Simulation summary

At the GGA-PBEsol level, the (10-11) PtPd<sub>2</sub>Te<sub>6</sub> surface [R-3, rhombohedral] (11.3 Å film) shows a work function of 4.79 eV.

At the optB86b-vdW level, Re<sub>Cu</sub> in MgCu<sub>2</sub>SiS<sub>4</sub> [Pmn2<sub>1</sub>, orthorhombic] (1 in 8) (remark: doubtful: it includes the strain energy of another functional's geometry) shows a substitution energy of 4.72 eV.

At the MACE-MPA-0 (machine-learned potential) level, Ti<sub>4</sub>Co<sub>2</sub>Al<sub>5</sub> [P2/m, monoclinic] shows an energy of formation of -0.44 eV per atom.

Measurements on undoped Tl2SiSe3 (phase not stated) find a band gap of 2.1 eV. According to GGA-PBEsol, I<sub>Se</sub> (site 3 of 3) in Tl<sub>2</sub>SiSe<sub>3</sub> [P-1, triclinic] (16.7% I) has a calculated widest gap near the Fermi level of 0.868 eV and a calculated gap between filled and empty levels of 0.000 eV.

According to r²SCAN, the (100) Li<sub>2</sub>RaSnSe<sub>4</sub> surface [I-42m, tetragonal] (3.6 Å film) has an electron affinity of 3.65 eV.

At the r²SCAN level, Va<sub>O</sub><sup>0</sup> in cubic double perovskite Ba<sub>2</sub>ZnReO<sub>6</sub> (40-atom cell) shows a mean outward shift of the defect site's first shell of neighbours of 0.048 Å and a largest shift of a host atom of 0.123 Å.

At the rVV10 level, Te<sub>S</sub> (site 1 of 6) in BiAs<sub>3</sub>S<sub>6</sub> [P2<sub>1</sub>/m, monoclinic] (1 in 24) shows a calculated widest gap near the Fermi level of 0.777 eV and a calculated gap between filled and empty levels of 0.777 eV.

At the HSEsol level, Cr<sub>Nb</sub> in NbS (niobium monosulfide) [P3m1, trigonal] (1 in 18) shows a density of states within about 0.4 eV of the Fermi level of 0.442 states/eV per atom, a spin polarisation near the Fermi level of -3.49 %, a net spin moment of the cell of 3.69 μB and a largest spin moment on one atom of 3.622 μB.

At the PBEsol+D3(BJ) level, the (010) CdZn<sub>2</sub>S<sub>3</sub> surface [Cc, monoclinic] (17.6 Å film) (remark: doubtful: it includes the strain energy of another functional's geometry) shows a surface energy of 0.82 J/m².

At the GGA-PBEsol level, BaCa<sub>3</sub>Pt<sub>6</sub>Cu<sub>2</sub> [R3m, rhombohedral] shows an energy of formation of -0.73 eV per atom.

According to r²SCAN, a slab model of the (11-20) surface of SrCaRhGa (about 11 Å thick (on the ordered crystal's own axes), with In for the outermost Ga) has a work function of 3.19 eV.

At the PBEsol+DMFT level, a neutral Cr-on-Cu antisite in BaCuCrAs2 [I-4m2] (25-atom cell) shows a largest lasting moment of a d shell in the paramagnet of 3.321 μB and a largest instantaneous moment of a d shell of 3.626 μB.

At the PET-OMat-S (machine-learned potential) level, Va<sub>Zn</sub><sup>0</sup> in La<sub>5</sub>ZnPb<sub>3</sub> [P6<sub>3</sub>/mcm, hexagonal] (36-atom cell, from the pure elements) shows a defect formation energy of 0.51 eV.

According to HSE, Si<sub>In</sub> in InGa<sub>3</sub>P<sub>3</sub>Sb [Pm, monoclinic] (1 in 4) has a calculated widest gap near the Fermi level of 0.602 eV and a calculated gap between filled and empty levels of 0.000 eV.

At the SCAN+rVV10 level, Nb<sub>V</sub> in VW<sub>2</sub>Si<sub>6</sub> [I4/mmm, tetragonal] (1 in 4) (remark: doubtful: it includes the strain energy of another functional's geometry) shows a substitution energy of 0.03 eV.

According to HSE12, Mg<sub>6</sub>TeSe<sub>5</sub> [C2/m, monoclinic] has a volume of 21.3 Å³ per atom.

According to HSE, the (100) BaLaS<sub>2</sub>F surface [P4/nmm, tetragonal] (4.2 Å film) has a surface energy of 0.51 J/m².

According to DFT-LDA, the (101) TlAlPo<sub>2</sub> surface [I4/mcm, tetragonal] (10.7 Å film) has an electron affinity of 3.93 eV.

According to r²SCAN, Pb<sub>Ta</sub> (site 1 of 2) in TiTa<sub>2</sub>WN<sub>4</sub> [P3m1, trigonal] (1 in 8) has a lattice constant a of 2.914 Å, a lattice constant c of 11.55 Å, a mean distance from the doped site to its 6 nearest neighbours of 2.424 Å and a change in volume per atom of 2.515 %.

According to r²SCAN, a neutral Zn interstitial in BaMgZn2Al2 [P-3m1] (24-atom cell) has a density of states within about 0.4 eV of the Fermi level of 0.419 states/eV per atom.

At the GGA-PBEsol level, AgIn<sub>6</sub>Au<sub>5</sub>Sn<sub>3</sub> [P1, triclinic] shows a lattice constant a of 4.589 Å, a lattice constant b of 8.006 Å and a lattice constant c of 10.38 Å.

At the HSE level, the (100) BaIr<sub>2</sub>GaSn surface [P4/nmm, tetragonal] (8.9 Å film) shows a calculated band gap of 0.00 eV.

According to optB88-vdW, Y substituting for Cr in TiCr2 [Fd-3m] (1 in 16) (remark: doubtful: it includes the strain energy of another functional's geometry) has a substitution energy of 3.48 eV.

According to GGA-PBEsol, Ag<sub>4</sub>Al<sub>3</sub> [R-3m, rhombohedral] has a calculated band gap of 0.00 eV.